According to transition-state theory on r²SCAN+rVV10, a single Si adatom on bare NiSi(010), in the setting Pnma, whose b is the shortest axis (remark: this method missed its lab check on barriers; the thin slab distorts; the surface is metastable, as it has a lower form) has a k_hop,2 per path, second-easiest direction (T = 25 °C) of 1.9e-10 s⁻¹, a k_hop,2 per path, second-easiest direction (T = 100 °C) of 6.5e-06 s⁻¹, a k_hop,2 per path, second-easiest direction (T = 250 °C) of 1.0 s⁻¹ and a k_hop,2 per path, second-easiest direction (T = 400 °C) of 760 s⁻¹.
At the transition-state theory on rev-vdW-DF2 with r²SCAN+rVV10's prefactor level, a Ti adatom on bare GaN(10-10) (remark: the same calculation in r2SCAN+rVV10 missed its lab check on barriers; the adatom is metastable, as it's lower once it enters or rearranges the surface; assumes that the spin changes freely along the path) shows a k_hop,2 per path, second-easiest direction (T = 25 °C) of 2.1e-42 s⁻¹, a k_hop,2 per path, second-easiest direction (T = 100 °C) of 2.5e-31 s⁻¹, a k_hop,2 per path, second-easiest direction (T = 250 °C) of 1e-18 s⁻¹ and a k_hop,2 per path, second-easiest direction (T = 400 °C) of 1e-11 s⁻¹.
At the transition-state theory on PBEsol level, a single Cu adatom on Rh(110) (remark: the same calculation in r2SCAN+rVV10 missed its lab check on barriers) shows a k_hop,2 per path, second-easiest direction (T = 25 °C) of 2.7e-10 s⁻¹, a k_hop,2 per path, second-easiest direction (T = 100 °C) of 7.5e-06 s⁻¹, a k_hop,2 per path, second-easiest direction (T = 250 °C) of 0.88 s⁻¹ and a k_hop,2 per path, second-easiest direction (T = 400 °C) of 560 s⁻¹.
According to transition-state theory on RPBE with r²SCAN+rVV10's prefactor, a single Ru adatom on Cu(110) under 1.5% of biaxial tension (remark: not checked against measurements; the adatom is metastable, as it's lower once it enters or rearranges the surface) has a k_hop,2 per path, second-easiest direction (T = 25 °C) of 1.1e-16 s⁻¹, a k_hop,2 per path, second-easiest direction (T = 100 °C) of 5.9e-11 s⁻¹, a k_hop,2 per path, second-easiest direction (T = 250 °C) of 0.00021 s⁻¹ and a k_hop,2 per path, second-easiest direction (T = 400 °C) of 0.87 s⁻¹.
At the transition-state theory on r²SCAN+rVV10 with rev-vdW-DF2's prefactor level, an individual gold atom on otherwise adsorbate-free W2N(001) with a tetragonal β-Mo2N-type lattice (remark: this method missed its lab check on barriers; the slab's magnetism may be an artefact; the surface is metastable, as it has a lower form) shows a k_hop,2 per path, second-easiest direction (T = 25 °C) of 0.012 s⁻¹, a k_hop,2 per path, second-easiest direction (T = 100 °C) of 9.3 s⁻¹, a k_hop,2 per path, second-easiest direction (T = 250 °C) of 18000 s⁻¹ and a k_hop,2 per path, second-easiest direction (T = 400 °C) of 1.2e+06 s⁻¹.
At the transition-state theory on HSE06//r²SCAN+rVV10 with r²SCAN+rVV10's prefactor level, a single Cu adatom on bare InAs(110) (remark: the same calculation in r2SCAN+rVV10 missed its lab check on barriers; the adatom is metastable, as it's lower once it enters or rearranges the surface) shows a k_hop,2 per path, second-easiest direction (T = 25 °C) of 0.89 s⁻¹, a k_hop,2 per path, second-easiest direction (T = 100 °C) of 270 s⁻¹, a k_hop,2 per path, second-easiest direction (T = 250 °C) of 170000 s⁻¹ and a k_hop,2 per path, second-easiest direction (T = 400 °C) of 6.4e+06 s⁻¹.
At the transition-state theory on PBEsol with r²SCAN+rVV10's prefactor level, isolated Ni_ad on Cl:Si(100)-(2×1) (one Si–Cl bond per dimer atom) (remark: the same calculation in r2SCAN+rVV10 missed its lab check on barriers; it lies within the top layers, so is no ordinary adatom) shows a k_hop,2 per path, second-easiest direction (T = 25 °C) of 1.6e-13 s⁻¹, a k_hop,2 per path, second-easiest direction (T = 100 °C) of 2.2e-08 s⁻¹, a k_hop,2 per path, second-easiest direction (T = 250 °C) of 0.016 s⁻¹ and a k_hop,2 per path, second-easiest direction (T = 400 °C) of 28 s⁻¹.
At the transition-state theory on PBEsol with r²SCAN+rVV10's prefactor level, an Ag adatom on bare AlN(10-10) (remark: the same calculation in r2SCAN+rVV10 missed its lab check on barriers) shows a k_hop,2 per path, second-easiest direction (T = 25 °C) of 790 s⁻¹, a k_hop,2 per path, second-easiest direction (T = 100 °C) of 69000 s⁻¹, a k_hop,2 per path, second-easiest direction (T = 250 °C) of 1.1e+07 s⁻¹ and a k_hop,2 per path, second-easiest direction (T = 400 °C) of 1.9e+08 s⁻¹.